r2SCAN + T-matrix and Boltzmann transport predicts that a N substitutional on Se in zincblende zinc selenide (N_defect = 1e20 cm^-3, charge state -1, free-carrier scattering omitted) (remark: this method missed its lab check on dopants that give free carriers; the defect's scattering is probably a little low) has a mean phonon-defect scattering rate (0.5 THz) of 0.032 ns⁻¹, a mean phonon-defect scattering rate (1 THz) of 0.77 ns⁻¹, a mean phonon-defect scattering rate (1.5 THz) of 5.6 ns⁻¹, a mean phonon-defect scattering rate (2 THz) of 30 ns⁻¹ and a mean phonon-defect scattering rate (3 THz) of 100 ns⁻¹. r2SCAN + T-matrix and Boltzmann transport gives Ba on In's site in zinc-blende InP in F-43m (charge -1, no free-carrier scattering, 1e20 defects/cm³) (remark: this method missed its lab check on dopants that give free carriers; the defect's scattering is probably a little low; rough, as an atom is too loosely held to be harmonic; its structure depends on the supercell's size) a mean phonon-defect scattering rate (0.5 THz) of 2.4 ns⁻¹, a mean phonon-defect scattering rate (1 THz) of 14 ns⁻¹, a mean phonon-defect scattering rate (1.5 THz) of 61 ns⁻¹, a mean phonon-defect scattering rate (2 THz) of 70 ns⁻¹ and a mean phonon-defect scattering rate (3 THz) of 46 ns⁻¹. r2SCAN + T-matrix and Boltzmann transport gives a Br substitutional on O in indium gallium zinc oxide in R3m, #160 (ordered model, O site with 1 Ga and 3 Zn neighbors, q = +1, defect density 1e20 cm⁻³, without phonon-carrier scattering) (remark: this method missed its lab check on dopants that give free carriers; the defect's scattering is probably a little low; the real, disordered material conducts heat much less well) a mean phonon-defect scattering rate (0.5 THz) of 0.011 ns⁻¹, a mean phonon-defect scattering rate (1 THz) of 0.31 ns⁻¹, a mean phonon-defect scattering rate (1.5 THz) of 4.6 ns⁻¹, a mean phonon-defect scattering rate (2 THz) of 120 ns⁻¹, a mean phonon-defect scattering rate (3 THz) of 63 ns⁻¹ and a mean phonon-defect scattering rate (4 THz) of 77 ns⁻¹. r2SCAN + T-matrix and Boltzmann transport predicts that a Ti substitutional on C in 4H-silicon carbide in P6₃mc, #186 (4H, Ti on the C(h) site, off-center (interstitial–vacancy-like), q = +1, 1 unpaired electron, 1×10²⁰ cm⁻³, no free-carrier scattering) (remark: this method missed its lab check on dopants that give free carriers; the defect's scattering is probably a little low; leaves out scattering by the defect's spin or reorientation) has a mean phonon-defect scattering rate (2 THz) of 0.61 ns⁻¹, a mean phonon-defect scattering rate (3 THz) of 3.9 ns⁻¹, a mean phonon-defect scattering rate (4 THz) of 23 ns⁻¹, a mean phonon-defect scattering rate (6 THz) of 130 ns⁻¹, a mean phonon-defect scattering rate (8 THz) of 240 ns⁻¹ and a mean phonon-defect scattering rate (12 THz) of 190 ns⁻¹. PBEsol (partly with r2SCAN force constants) + T-matrix and Boltzmann transport predicts that a B substitutional on Si in β-silicon nitride (neutral charge state, 1 unpaired electron, defect concentration 1 × 10²⁰ cm⁻³) (remark: the same calculation in r2SCAN missed its lab check; leaves out scattering by the defect's spin or reorientation; this method makes the pure crystal's conductivity far too high; sensitive to a small gap between the defect's levels) has a mean phonon-defect scattering rate (2 THz) of 0.52 ns⁻¹, a mean phonon-defect scattering rate (3 THz) of 3.6 ns⁻¹, a mean phonon-defect scattering rate (4 THz) of 4.1 ns⁻¹, a mean phonon-defect scattering rate (6 THz) of 25 ns⁻¹, a mean phonon-defect scattering rate (8 THz) of 63 ns⁻¹ and a mean phonon-defect scattering rate (12 THz) of 89 ns⁻¹. HSE06 (partly with r2SCAN force constants) + T-matrix and Boltzmann transport gives an Al interstitial defect in zincblende gallium phosphide (N_defect = 1e20 cm^-3, charge state +1, free-carrier scattering omitted) (remark: the same calculation in r2SCAN missed its lab check on dopants that give free carriers; the defect's scattering is probably a little low) a mean phonon-defect scattering rate (0.5 THz) of 0.019 ns⁻¹, a mean phonon-defect scattering rate (1 THz) of 0.43 ns⁻¹, a mean phonon-defect scattering rate (1.5 THz) of 5.4 ns⁻¹, a mean phonon-defect scattering rate (2 THz) of 160 ns⁻¹ and a mean phonon-defect scattering rate (3 THz) of 94 ns⁻¹. r2SCAN + T-matrix and Boltzmann transport gives a C substitutional on O in α-gallium oxide in R3̄c, #167 (q = -1, S = 1/2, n_def = 1 × 10²⁰ cm⁻³, no scattering by free electrons or holes) (remark: this method missed its lab check on dopants that give free carriers; the defect's scattering is probably a little low; leaves out scattering by the defect's spin or reorientation; the change in the bonds probably reaches beyond the atoms calculated) a mean phonon-defect scattering rate (1.5 THz) of 0.50 ns⁻¹, a mean phonon-defect scattering rate (2 THz) of 1.8 ns⁻¹, a mean phonon-defect scattering rate (3 THz) of 30 ns⁻¹, a mean phonon-defect scattering rate (4 THz) of 61 ns⁻¹, a mean phonon-defect scattering rate (6 THz) of 32 ns⁻¹ and a mean phonon-defect scattering rate (8 THz) of 77 ns⁻¹. PBEsol (partly with r2SCAN force constants) + T-matrix and Boltzmann transport predicts that a Ta interstitial defect in cubic gallium arsenide (charge state +2, 3 unpaired electrons, free-carrier scattering neglected, defect concentration 1 × 10²⁰ cm⁻³) (remark: the same calculation in r2SCAN missed its lab check on dopants that give free carriers; the defect's scattering is probably a little low; leaves out scattering by the defect's spin or reorientation) has a mean phonon-defect scattering rate (0.5 THz) of 0.12 ns⁻¹, a mean phonon-defect scattering rate (1 THz) of 2.9 ns⁻¹, a mean phonon-defect scattering rate (1.5 THz) of 30 ns⁻¹, a mean phonon-defect scattering rate (2 THz) of 86 ns⁻¹, a mean phonon-defect scattering rate (3 THz) of 110 ns⁻¹ and a mean phonon-defect scattering rate (4 THz) of 27 ns⁻¹. r2SCAN + T-matrix and Boltzmann transport gives a C substitutional on O in rutile tin dioxide in P4₂/mnm, #136 (q = -1, S = 1/2, n_def = 1 × 10²⁰ cm⁻³, no scattering by free electrons or holes) (remark: this method missed its lab check on dopants that give free carriers; the defect's scattering is probably a little low; leaves out scattering by the defect's spin or reorientation) a mean phonon-defect scattering rate (1.5 THz) of 0.26 ns⁻¹, a mean phonon-defect scattering rate (2 THz) of 0.89 ns⁻¹, a mean phonon-defect scattering rate (3 THz) of 11 ns⁻¹, a mean phonon-defect scattering rate (4 THz) of 25 ns⁻¹, a mean phonon-defect scattering rate (6 THz) of 25 ns⁻¹ and a mean phonon-defect scattering rate (8 THz) of 55 ns⁻¹. r2SCAN + T-matrix and Boltzmann transport gives Ru on Zn's site in wurtzite ZnO in P63mc (charge +2, no free-carrier scattering, 1e20 defects/cm³) (remark: this method missed its lab check on dopants that give free carriers; the defect's scattering is probably a little low; the longest shear waves are probably too slow) a mean phonon-defect scattering rate (0.5 THz) of 0.13 ns⁻¹ and a mean phonon-defect scattering rate (1 THz) of 3.8 ns⁻¹. r2SCAN + T-matrix and Boltzmann transport gives a Bi substitutional on Ga in wurtzite gallium nitride in P6₃mc, #186 (N_defect = 1e20 cm^-3, charge state +2, free-carrier scattering omitted) (remark: this method missed its lab check on dopants that give free carriers; the defect's scattering is probably a little low) a mean phonon-defect scattering rate (1 THz) of 0.26 ns⁻¹, a mean phonon-defect scattering rate (1.5 THz) of 1.9 ns⁻¹, a mean phonon-defect scattering rate (2 THz) of 10 ns⁻¹, a mean phonon-defect scattering rate (3 THz) of 230 ns⁻¹, a mean phonon-defect scattering rate (4 THz) of 62 ns⁻¹ and a mean phonon-defect scattering rate (6 THz) of 53 ns⁻¹. HSE06 (partly with r2SCAN force constants) + T-matrix and Boltzmann transport gives a substitutional Ba impurity in diamond (carbon) (N_defect = 1e20 cm^-3, charge state -2, free-carrier scattering omitted) (remark: the same calculation in r2SCAN missed its lab check on dopants that give free carriers; from a small supercell, whose images affect the defect strongly) a mean phonon-defect scattering rate (4 THz) of 81 ns⁻¹, a mean phonon-defect scattering rate (6 THz) of 140 ns⁻¹, a mean phonon-defect scattering rate (8 THz) of 51 ns⁻¹, a mean phonon-defect scattering rate (12 THz) of 62 ns⁻¹, a mean phonon-defect scattering rate (16 THz) of 130 ns⁻¹ and a mean phonon-defect scattering rate (24 THz) of 170 ns⁻¹.